Q: What does RPBE on rescaled r²SCAN geometries give for an additional Cl atom in a-Ru₃₇Ta₃₇N₂₆ (mean over cells, without zero-point energy) (remark: not checked against measurements; an unconverged hop may be higher; leaves out a cell with no converged saddle; for H in metallic glasses such barriers are mostly above the measured ones; a learned potential made the glass)?
A: The permeation activation energy (per atom, referenced to gas-phase Cl₂) is 3.96 eV.

Task: estimate the RPBE on rescaled r²SCAN geometries result for an additional C atom in a-MoN (in one cell, at the highest saddle of the easiest endless path, with nearby atoms Mo 1.91, N 1.95, Mo 2.07, Mo 2.22 Å away, without zero-point energy) (remark: not checked against measurements; the glass itself settled at a saddle, which makes this unsure; for H in metallic glasses such barriers are mostly above the measured ones; a learned potential made the glass).
Answer: activation energy of permeation per atom, from diamond 2.70 eV and diffusion activation energy ED 2.75 eV